{"formula": "initially clean AlN(10-10) after adsorption of 8.6 H atoms per nm²", "case": "0.93 nm² surface cell", "xc": "r²SCAN+rVV10", "remark": "from a provisional projection", "⟨ICOHP⟩ of H–Al bonds, added H bound to 1 Al [eV]": -5.64, "mean ICOBI per H–Al bond, added H with 1 Al neighbors": 0.83}
{"formula": "bare Al(111) following hydrogen adsorption, 7.3 × 10¹⁴ cm⁻² H added", "case": "0.83 nm² surface cell", "xc": "r²SCAN+rVV10", "remark": "a rebuilt layer, which a real surface needn't reach; from a provisional projection", "ICOHP_avg(H–Al) for introduced H bound to 2 Al (the highest of them more than 0.6 Å above that H) [eV]": -3.04, "ICOBI_avg(H–Al) for introduced H bound to 2 Al (the highest of them more than 0.6 Å above that H)": 0.42}